First-principles data

AlGa7C2O8 (P1) / DFT-PBEsol / formation energy from the elements: -1.5 eV atom⁻¹
hexagonal lanthanum oxysulfide, neutral missing S atom, 30-atom simulation cell, with respect to the elemental phases / PBE+D3 / E_f: 5.1 eV
AlBP2 (C2/m), (100) surface, 11.8 Å film / DFT-PBEsol / average nearest-neighbor distance: 2.006 Å / distance between the top and bottom atomic planes of the slab: 9.962 Å / minimum nearest-neighbour distance: 1.899 Å
CsCl-type cesium iodide(110) slab, film thickness 9.9 Å / HSE06@PBE / electron affinity χ: 1.4 eV [lab value: CsI (Pm-3m): electron affinity 0.1 eV]